First-principles data

crystal; space group; system; theory; elastic strain energy [meV atom⁻¹]; average in-plane stress (σ_xx + σ_yy)/2 (tensile > 0) [GPa]
CaB₂PtO₆; R3̄, rhombohedral; under biaxial strain of +1.5% in the (101̄0) plane, other dimensions fixed; SevenNet-l3i5 (machine-learned potential); 4.064; 3.789